First-principles data

SrAg$_{2}$Zn (space group R3m)
functional: DFT-LDA
Debye temperature (elastic): 208.6 K

TaNi$_{6}$Cu$_{5}$ (space group P2/m)
functional: DFT (PBEsol)
Debye temperature (elastic): 404.0 K

Y3AsS2 (space group Immm)
functional: DFT (PBEsol)
Debye temperature (elastic): 388.5 K

Pt$_{5}$PdCo$_{4}$Ni$_{2}$ (space group Imm2)
functional: EAM (force field)
Debye temperature (elastic): 288.4 K

Zr$_{3}$Te$_{2}$Se (space group R32)
functional: r2SCAN meta-GGA
Debye temperature (elastic): 342.6 K

TaNb$_{3}$C$_{2}$ (space group Pmn2$_{1}$)
functional: DFT (PBEsol)
Debye temperature (elastic): 514.4 K

NiAgCu$_{2}$ (space group R$\bar{3}$m)
functional: r2SCAN meta-GGA
Debye temperature (elastic): 335.4 K

Ag2ZnSiS4 (space group Pmn21)
functional: PET-OMat-S+D3(BJ) (machine-learned potential)
Debye temperature (elastic): 262.8 K